Calculations on the Σ3 (111)[1-10] symmetric tilt grain boundary in bcc Mo (pulled along its normal at 0 K with the lateral lattice held, 30-site bicrystal 4.5 Å across at its narrowest with boundaries 14 Å apart, 450 eV cutoff, strain counted from the clean bicrystal's length, tension positive) with RPBE yield a normal stress at 0% strain of -0.8 GPa, a normal stress at 3% strain of 7.9 GPa, a normal stress at 6% strain of 15.0 GPa, a normal stress at 9% strain of 20.7 GPa, a normal stress at 12% strain of 25.3 GPa and a normal stress at 15% strain of 29.1 GPa.
With RPBE, we obtain for a Σ9 (114)[1-10] symmetric tilt bicrystal of bcc W with interstitial B at the grain boundary (one B atom per 0.21 nm² of boundary, pulled along its normal at 0 K with the lateral lattice held, 34-site bicrystal 4.5 Å across at its narrowest with boundaries 13 Å apart, strain counted from the clean bicrystal's length, tension positive) a normal stress at 18% strain of 40.7 GPa and a normal stress at 21% strain of 42.6 GPa.
With PBEsol, we obtain for Pb substituting for Al at the Σ5 (210)[001] symmetric tilt grain boundary in fcc Al (one Pb atom per 0.18 nm² of boundary, pulled along its normal at 0 K with the lateral lattice held, 32-site bicrystal 4.0 Å across at its narrowest with boundaries 15 Å apart, strain counted from the clean bicrystal's length, tension positive) (remark: not fully relaxed) a normal stress at 18.75% strain of 4.3 GPa, a normal stress at 19.5% strain of 4.5 GPa and a normal stress at 21% strain of 4.4 GPa.
Calculations on Se replacing Cu at the Σ5 [001](310) symmetrical tilt boundary of fcc Cu (one Se atom per 0.20 nm² of boundary, pulled along its normal at 0 K with the lateral lattice held, 40-site bicrystal 3.6 Å across at its narrowest with boundaries 12 Å apart, strain counted from the clean bicrystal's length, tension positive) with r2SCAN (remark: not fully relaxed) yield a normal stress at 13.5% strain of 7.9 GPa and a normal stress at 15% strain of 7.3 GPa.
Calculations on Zr substituting for Ni at the Σ9 (221)[1-10] symmetric tilt grain boundary in CsCl-type NiAl (one Zr atom per 0.25 nm² of boundary, pulled along its normal at 0 K with the lateral lattice held, 56-site bicrystal 4.0 Å across at its narrowest with boundaries 14 Å apart, strain counted from the clean bicrystal's length, tension positive) with RPBE (remark: a lower structure of the boundary may exist) yield a normal stress at 0% strain of -7.7 GPa, a normal stress at 3% strain of -0.6 GPa, a normal stress at 6% strain of 5.0 GPa and a normal stress at 9% strain of 9.0 GPa.